orthorhombic Hg4S3Te [Amm2, #38] by PET-MAD-S 1.6 (machine-learned potential) → formation energy per atom -0.19 eV atom⁻¹
orthorhombic Ba2Pt2Zn [Immm, #71] by PBEsol → isotropic aggregate VP 3.036 km s⁻¹, polycrystalline shear wave velocity 1.501 km s⁻¹, Debye temperature (elastic) 172.0 K